First-principles data

Calculations on a vacant zinc site in zinc oxide (charge +1, spin 3/2, about C3v symmetry, nucleus: Zn with 4 O at 1.91 to 2.00 Å, 3.29 Å from the atom with the most spin, mean of 3 alike) with HSE06 (remark: the isotropic part lacks core polarization) yield a ⁶⁷Zn isotropic hyperfine interaction A_iso of -1.74 MHz and an axial component (A∥ − A_iso)/2 of the ⁶⁷Zn hyperfine tensor of -0.15 MHz.